When Vac_Cu^0 in rhombohedral Cu2PtSc4Mg (space group R-3m) (32-atom supercell, referenced to the pure elements) is calculated with HSE (remark: doubtful: it includes the strain energy of another functional's geometry), the E_f is 1.32 eV.
We ran GGA-PBEsol on monoclinic GaInB4As6 (space group Cm) (remark: doubtful: it relaxed to a cell whose proportions differ from the given one's by over 8%) and found that its longitudinal sound velocity v_l (polycrystalline) is 6.025 km s⁻¹, its shear sound speed (polycrystalline) is 3.635 km s⁻¹ and its Debye temperature from elastic constants is 466.6 K.